Computed values

DFT-PBE run on ordered W0.5Mo0.5O3 (Cmm2), +1.5% [001] uniaxial strain (remark: doubtful) finished: conduction-band effective mass = 0.39 m₀
WC run on CdAl3 (P-6m2) finished: minimum optical phonon frequency ω_min at the Γ point (imaginary modes negative) = 52.18 cm-1